Q: What does r2SCAN give for Ag8AlIn2 (space group C2/m, monoclinic)?
A: The average net Bader charge per Ag atom is -0.25 e, the average net Bader charge per In atom is 0.42 e and the average net Bader charge per Al atom is 1.13 e.

Task: estimate the r²SCAN+rVV10 result for C2HK5N4 (space group P4/ncc, tetragonal).
Answer: average electron effective mass 2.30 m₀